{"compound": "trigonal Sn2TeS6", "space_group": "P-31m", "system": "atomically thin sheet, 1-layer-thick film", "method": "rev-vdW-DF2", "electron affinity (EA) [eV]": 5.1}
{"compound": "cubic Rb2ZrBr6", "space_group": "Fm-3m", "system": "(1 1 1) facet, 6.1 Å slab", "method": "HISS", "electron affinity (EA) [eV]": 3.0}